According to r2SCAN meta-GGA, an O atom (bonded to 3 In and 1 Ga; to 2 In, 1 Ga and 1 Zn without the defect; 3.74 Å from the defect) at an O vacancy holding one H (charge -1; as H on metal; the missing O was bonded to 1 In, 1 Ga and 1 Zn; nearest metals Zn at 1.9 Å, In at 2.2 Å, Ga at 2.4 Å, Ga at 3.0 Å and Ga at 3.4 Å) in amorphous In-Ga-Zn oxide (In:Ga:Zn = 2:1:1) (remark: not checked against measurements; a learned potential made the glass; metals trap two of the electrons, and in HSE06 such forms are almost never as stable as charge +1; includes a lasting rearrangement of the glass; without the cell's charged background, about 0.2 eV higher per unit of positive charge; with the core hole its sign may differ) has an initial-state O 1s binding-energy shift (relative to its element's mean in the defect-free film) of -0.12 eV and an initial-state O 1s binding-energy shift (relative to the same atom without the defect) of -0.40 eV.
According to r2SCAN meta-GGA, an O atom (bonded to 4 In; 3.93 Å from the defect) at an O vacancy holding one H (charge +1; as H on metal; the missing O was bonded to 3 In; nearest metals In at 2.0 Å, In at 2.1 Å, In at 2.2 Å, In at 3.2 Å and Ga at 3.6 Å) in In-Ga-Zn oxide (amorphous, 3:1:1 metal atomic ratio) (remark: not checked against measurements; a learned potential made the glass; without the cell's charged background, about 0.2 eV higher per unit of positive charge; with the core hole its sign may differ) has an initial-state O 1s binding-energy shift (relative to its element's mean in the defect-free film) of 0.03 eV and an initial-state O 1s binding-energy shift (relative to the same atom without the defect) of 0.00 eV.